Computed values

When a Ga atom (with a share of the trapped electrons; neighbours O at 1.84, 1.88 and 1.97 Å; nearest metal Zn at 2.52 Å; 1.47 Å from the defect) at an O vacancy (charge 0; the missing O was bonded to 1 Ga and 2 Zn; nearest metals Ga at 1.5 Å, Zn at 1.7 Å, Zn at 1.9 Å, Ga at 2.7 Å and Ga at 2.7 Å) in amorphous InGaZnO4 cooled from the melt at 270 K/ps is calculated with r2SCAN ΔSCF (remark: not checked against measurements; a learned potential made the glass; includes a lasting rearrangement of the glass), the gallium 2p core-level binding energy minus its mean value in the film without defects is -0.19 eV.